Simulation summary

With rev-vdW-DF2, we obtain for I atom transfer from adsorbed Al(C2H5)2I to the Al-terminated Al3Ti(110) surface, leaving Al(C2H5)2* (remark: this method puts whole depositions too far uphill) a reaction energy for separately adsorbed reactants and products of -0.13 eV.
Calculations on an O atom (bonded to 1 In, 1 Ga and 1 Zn; 3.68 Å from the defect) at an O vacancy holding two H (charge +2; as one H on metal and a hydroxyl; the missing O was bonded to 2 Ga and 1 Zn; nearest metals Ga at 1.9 Å, Ga at 1.9 Å, Zn at 2.6 Å, In at 3.6 Å and Ga at 3.8 Å) in amorphous InGaZnO4 of low density (5.24 g/cm³) with LAK on r²SCAN geometries (remark: such values missed their lab check; a learned potential made the glass) yield a ¹⁷O quadrupole coupling constant (C_Q) of 6.05 MHz.
With transition-state theory on r²SCAN-D4//PBE0-D3(BJ), we obtain for the gas-phase reaction Sc(OMe)3 + H2O → Sc(OH)(OMe)2 + MeOH (remark: not checked against measurements; the saddle lies below the separated products; the reactants first form a complex; the barrier from the reactants' complex may be much higher; at the collision or kT/h limit) a log10 of the reaction frequency per molecule (s⁻¹) in 100 Pa of co-reactant at 400 °C of 6.9.
Calculations on the reaction Si-O + HF → Si-F + H-O of one molecule with one Si-O bond in organosilicate glass (SiCOH) with two methyl groups to three Si (modelled as Si27C18O45H54) (at one 1.61 Å bond picked as typical, with the attacked Si bonded to 4 O, and the leaving O to 2 Si at an angle of 145° to the bond) with r²SCAN+rVV10 (remark: not checked against measurements; the glass is a bond-switching model) yield an insertion energy of the intact molecule from the gas phase to a site beside the bond in the empty glass of -0.48 eV.
With r²SCAN-D4//ωB97X-D3(BJ), we obtain for the gas-phase DEA channel NbO(OH) + e⁻ → NbO + OH⁻ (remark: not checked against measurements) a 0 K thermochemical limit for the reaction of 3.02 eV.
With r²SCAN+rVV10, we obtain for a vacuum-separated Hf0.5Zr0.5O2 (010) slab containing 2 cation planes and constructed from the non-centrosymmetric orthorhombic structure (space group Pca2_1) (polar c axis, layer-by-layer Hf/Zr ordering, no adsorbates) (remark: not checked against measurements; the film left that phase as it relaxed, and what it became depends on the search; the k-mesh can miss a band edge) an ionisation energy (mean of both faces) of 7.68 eV, an electron affinity referenced to the mean vacuum level of the two surfaces of 3.67 eV and a calculated E_gap (counting any surface states) of 4.02 eV.
With B2GP-PLYP-D3(BJ)//ωB97X-D3(BJ), we obtain for the splitting of a free SiHF molecule into neutral SiH and F fragments (remark: not checked against measurements) a BDE at 0 K of 6.10 eV.
With r²SCAN+rVV10, we obtain for a vacuum-separated HfO2 (001) slab containing 6 cation planes and constructed from the non-centrosymmetric orthorhombic structure (space group Pca2_1) (polar axis c, with 1 × (O²⁻ added on the positive face and O²⁻ taken off on the negative face) per 26 Å² cell, faces named by its polarization as cut) (remark: not checked against measurements; the film left that phase as it relaxed, and what it became depends on the search; rough, as the bare film leaves this phase) a formation energy per surface charge pair, referenced to the bare film (negative values are favorable) of 0.000 eV.
Calculations on an O atom (bonded to 3 In and 1 Zn; 3.34 Å from the defect) at an O vacancy (charge +2; the missing O was bonded to 2 In and 2 Zn; nearest metals Zn at 2.3 Å, In at 2.5 Å, In at 2.7 Å, Zn at 3.1 Å and Zn at 3.2 Å) in amorphous In-Zn oxide (In:Zn = 1:1) with HSE06 on r²SCAN geometries (remark: such values missed their lab check; a learned potential made the glass) yield a ¹⁷O quadrupole coupling constant (C_Q) of 2.63 MHz.
With r²SCAN+rVV10, we obtain for a lone Mn ad-atom directly on AlN(10-10), with no layer in between (no reaction with the surface) (remark: this method missed its lab check) a single-atom adsorption strength relative to the gas-phase atom (higher = more strongly bound) of 2.27 eV.
Calculations on gaseous CoF(CO) (name: carbonylfluorocobalt) with ωB97M-V//ωB97X-D3(BJ) (remark: spin-contaminated) yield a Co 3d weight in the excess-electron MO of the relaxed anion of 58 %, a Co 4s weight in the excess-electron MO of the relaxed anion of 39 % and an RMS radius of the excess-electron orbital in the relaxed anion of 1.4 Å.
Calculations on the aqueous cleavage of the Ta-O bond of TaO(OH)2-OTaO(OH)2 (a cluster model of Ta2O5) by water (3 further explicit waters, in pure water, hydrolysis) with r²SCAN-D4/SMD//B3LYP-D4 (remark: this method missed its lab check; the metal has fewer neighbors than in many solids, so may react far more easily than its film; the metal may hold too few waters; ωB97M-V's barriers on metals are below measured ones; forms with a further bridge, which can be much lower, were left out) yield a Gibbs free energy of activation ΔG‡ at 25 °C for the greatest climb from the reactants or any previously reached minimum of 63.4 kJ/mol and a common logarithm of the transition-state theory (TST) rate per bond per second in pure water at 25 °C of 1.7.
With rev-vdW-DF2, we obtain for the SiF/Ru(0001) adsorption system a net Bader charge of the adsorbate of 0.40 e, a ΔWF on adsorption, 1.02 nm² per adsorbate of 0.23 eV and a wavenumber of the stiffest harmonic adsorbate mode of 873 cm⁻¹.
With ωB97M-V with measured sublimation enthalpies, we obtain for the reaction Mo((CH3)3CN)2(N(CH3)2)2(g) + 6 H2(g) → Mo(s) + 2 CH3NCH2(g) + N2(g) + 8 CH4(g) (remark: this method missed its lab check) an enthalpy of reaction at 298 K of -4.41 eV.
Calculations on the reaction Ta(NH3)Br2* → Ta(NH3)Br* + Br* on N-terminated ε-TaN(10-11) with optB88-vdW//rev-vdW-DF2 (remark: the same calculation in rev-vdW-DF2 missed its lab check) yield an Ea from the adsorbed reactant of 0.06 eV.
Calculations on SiH3(NiPr2) adsorbate on Si(111) with a complete Si–H termination layer (0.87 intact molecules per nm²) with ωB97M-V//r²SCAN+rVV10 (remark: not checked against measurements) yield an adsorption energy E_ads (negative = exothermic) of -0.53 eV.